Computed values

crystal  space group  method  result
ScNaCl₄  Pbcn  HSE06 hybrid DFT  theoretical band gap 5.31 eV
Ni₃CoHf₄  Pmm2  r2SCAN meta-GGA  mean Bader basin volume (Hf) 14.3 Å³; mean Bader basin volume (Co) 17.7 Å³; mean Bader basin volume (Ni) 17.5 Å³
C₁₆H₁₈Se₂  P-1  r²SCAN with spin–orbit coupling  valence spin splitting 0.00 meV; valence spin splitting coefficient α 0.00 eV Å; conduction spin splitting 0.00 meV; conduction spin splitting coefficient α 0.00 eV Å
CaVAsO6  P-31c  r2SCAN meta-GGA  mean Bader basin volume (Ca) 12.2 Å³; mean Bader basin volume (V) 6.2 Å³; mean Bader basin volume (As) 5.8 Å³; mean Bader basin volume (O) 13.5 Å³